DFT results

Q: What does r²SCAN give for an O atom (bonded to 1 In and 2 Ga; 2.93 Å from the defect) at an O vacancy holding one H (charge +1; as H on metal; the missing O was bonded to 2 In and 1 Ga; nearest metals Ga at 1.8 Å, In at 2.3 Å, In at 2.4 Å, Ga at 3.3 Å and In at 3.4 Å) in a-InGaZnO4 at a low density of 5.24 g/cm³ (remark: not checked against measurements; a learned potential made the glass; without the cell's charged background, about 0.2 eV higher per unit of positive charge; with the core hole its sign may differ)?
A: The ΔE_B(O 1s, initial state) with respect to the pristine-film O average is -0.02 eV and the initial-state O 1s core-level binding energy shift relative to the same atom in the defect-free structure is -0.42 eV.